formula & symmetry & system & theory & remark & result \\
\hline
amorphous In-Zn oxide (In:Zn = 1:3) & - & Zn atom (neighbours O at 1.94, 1.97, 2.03 and 2.24 Å; nearest metal Zn at 2.75 Å; 2.28 Å from the defect) at an O vacancy (charge +1; the missing O was bonded to 2 In and 2 Zn; nearest metals In at 1.8 Å, Zn at 2.3 Å, In at 2.6 Å, Zn at 3.2 Å and Zn at 3.3 Å) & DFT-r2SCAN & a learned potential made the glass; it may ionize in a larger cell; this form is never the stable one in HSE06 & site-projected s spin magnetisation (PAW sphere) 0.004 electrons; np↑ − np↓ within the atomic PAW sphere 0.004 electrons; d-projected spin population within the atomic PAW sphere 0.005 electrons \\
pristine Ru(0001) & - & C atom (in C6H7; bonded to H and 2 C, and to Ru of the surface; one of 4 alike) of reacted Pt(MeCp)Me3 (split into C2H6Pt (on Ru), C6H7 (on Ru) and CH3 (on Ru)), at a coverage of 0.99/nm² & r2SCAN on r2SCAN+rVV10 geometries & other products may be lower & Q_Bader of C (ground state) -0.15 e; final-state Bader charge of C, including the core-hole charge -1.19 e; Bader electrons gained by the adsorbate upon core-hole creation (overestimates the charge transfer) 0.89; highest minus lowest initial-state C 1s core-level shift (CLS) among like atoms 0.59 eV \\
gas-phase dissociative electron attachment e⁻ + ZnMe(iPr) → ZnMe⁻ + iPr & - & - & B2GP-PLYP-D3(BJ)//ωB97X-D3(BJ) & not checked against measurements & 0 K thermochemical threshold energy 1.84 eV \\
the aqueous conversion of [Co(NO3)2(H2O)3] (distorted pentagonal bipyramidal, quartet, ligand bound by 4 O) to [Co(NO3)2(H2O)4] (octahedral, quartet, ligand bound by 2 O) & - & balanced by liquid water; ligand, in any protonation state: nitrate & PBE0-D3(BJ)/SMD//B3LYP-D4 with no outer waters & not checked against measurements & standard ΔG at 25 °C 0.5 kJ/mol \\
4H-SiC & P6_3mc & defect pair of an interstitial hydrogen atom and an arsenic substitutional on silicon, 4H polytype, charge +1, spin 1/2, on the quasi-cubic site of Si, about Cs symmetry, nucleus: Si with 4 C at 1.87 Å and 1 H at 1.94 Å, 3.26 Å from the atom with the most spin & DFT-HSE06 & this charge is never the stable one & atomic spin population (Voronoi partitioning) 0.022 electrons; l = 0 projected spin population in the atom's PAW sphere 0.005 electrons; Np↑ − Np↓ in the atom's PAW sphere 0.007 electrons; d-orbital spin population in the atom's PAW sphere 0.004 electrons \\
Mo & Im-3m & W on Mo's site at the 1/2⟨111⟩ edge dislocation, Burgers vector 1/2⟨111⟩, line along ⟨112⟩, glide plane (110), one defect per 7.7 Å of line & r2SCAN on PBEsol geometries & this method missed its lab check in other metals; only the best place tried, as it's hardly bound or is repelled & defect–dislocation binding energy, positive for attraction -0.01 eV \\
one Cu atom on a free-standing 1H-TaS2 sheet with an O impurity on one S site of the upper surface & - & adatom site after deposition from below & rev-vdW-DF2 & - & Bader charge of Cu 0.52 e; Hirshfeld atomic spin moment, Cu 0.00 μ_B; total spin magnetic moment 0 μ_B; distance of closest approach between Cu and S atoms 2.24 Å; distance of closest approach between Cu and Ta atoms 2.73 Å \\
clean C54 TiSi2(001) surface & - & surface Si atom (bonded to 2 Si and 4 Ti, and to Ru of the adsorbate; 0.1 Å above the adsorbate-free surface's top heavy atom) beside intact adsorbed RuCp2, at a coverage of 0.64/nm² & r2SCAN on r2SCAN+rVV10 geometries & the thin slab distorts; the surface is metastable, as it has a lower form; partly dissociated, with a bond stretched by over 18% & Q_Bader of Si (ground state) -0.16 e; final-state Bader charge of Si, including the core-hole charge -0.86 e \\
B19 MoRh & - & crystal structure from r2SCAN, cell edges b, a, c in order of increasing length & LAK & the lattice has imaginary phonons at 295 K in one or more functionals & Sharvin conductance per unit area through the (001) plane 0.993 ×10¹⁵ S/m²; Sharvin conductance per unit area through the (100) plane 1.07 ×10¹⁵ S/m²; Sharvin conductance per unit area through the (010) plane 1.29 ×10¹⁵ S/m²; Sharvin conductance per unit area through the (110) plane 1.30 ×10¹⁵ S/m²; Sharvin conductance per unit area through the (101) plane 1.11 ×10¹⁵ S/m²; Sharvin conductance per unit area through the (011) plane 1.26 ×10¹⁵ S/m² \\
a-InGaZnO4 (cooling rate 3 K/ps) & - & O atom (bonded to 1 In and 1 Ga; to 1 In, 1 Ga and 1 Zn without the defect; 2.99 Å from the defect) at an O vacancy holding two H (charge 0; as two H on metals; the missing O was bonded to 2 In and 1 Zn; nearest metals In at 2.0 Å, In at 2.1 Å, Zn at 2.2 Å, Ga at 2.9 Å and Zn at 3.3 Å) & DFT-r2SCAN & not checked against measurements; a learned potential made the glass; with the core hole its sign may differ & initial-state oxygen 1s core-electron binding energy minus its mean value in the film without defects -0.29 eV; initial-state O 1s core-level binding energy shift relative to the same atom in the defect-free structure -0.19 eV \\
c-In2O3 & - & phosphorus substitutional on oxygen, charge +1, C1 symmetry, local vibrational mode: the only one, mainly a stretch of O-P & DFT-r2SCAN & - & fractional contribution to the kinetic energy of the mode from one oxygen atom located 1.70 Å from the defect phosphorus 0.66; proportion of the vibrational mode's kinetic energy localised on the phosphorus of the defect 0.27; tilt of the defect P atom's oscillation direction away from ⟨110⟩ 4 ° \\
InP & - & copper substitutional on indium, q = -2, defect density 1×10²⁰ cm⁻³, without phonon-carrier scattering & HSE06 (partly with r2SCAN force constants) + T-matrix and Boltzmann transport & the same calculation in r2SCAN missed its lab check on dopants that give free carriers; the change in the bonds probably reaches beyond the atoms calculated & average inverse relaxation time for phonon-defect scattering at 0.5 THz (mass term only) 0.0090 ns⁻¹; average inverse relaxation time for phonon-defect scattering at 1 THz (mass term only) 0.17 ns⁻¹; average inverse relaxation time for phonon-defect scattering at 1.5 THz (mass term only) 1.3 ns⁻¹; average inverse relaxation time for phonon-defect scattering at 2 THz (mass term only) 8.2 ns⁻¹; average inverse relaxation time for phonon-defect scattering at 3 THz (mass term only) 54 ns⁻¹ \\